{"formula": "Sc4IrCu3", "sg": "P4/mmm, no. 123", "xc": "r2SCAN", "V_zz(Sc) [×10²¹ V/m²]": 1.17, "quadrupole asymmetry parameter for scandium": 0.61, "Sc quadrupolar coupling magnitude [MHz]": 6.21, "highest nuclear quadrupole resonance frequency of scandium [MHz]": 1.28}
{"formula": "RaGa2Se4", "sg": "Cccm, no. 66", "xc": "r²SCAN+rVV10", "V_zz(Ra) [×10²¹ V/m²]": 13.4, "quadrupole asymmetry parameter for radium": 0.16, "V_zz(Ga) [×10²¹ V/m²]": -1.67, "quadrupole asymmetry parameter for gallium": 0.25, "Ga quadrupolar coupling magnitude [MHz]": 6.89, "highest nuclear quadrupole resonance frequency of gallium [MHz]": 3.48}